AuCu₃Sn₄ (space group P2/m), uniaxial strain ∥ [100]: +1.5% by PBEsol (remark: doubtful: the k-mesh, or the interpolation on it, may be too coarse) => density of electronic states g(E) within roughly 0.2 eV on either side of the Fermi level 0.331 states/eV per atom
Sn3TeSe5 (space group P31m) by rSCAN (remark: doubtful: it includes the strain energy of another functional's geometry) => ΔHf -0.35 eV per atom
CdZn₂O₃ (space group R3), at 5 GPa by HSE06@PBE => theoretical energy gap 1.82 eV
Re2S3Se (space group P3m1) by PBE+D3(BJ) => ΔHf -0.31 eV per atom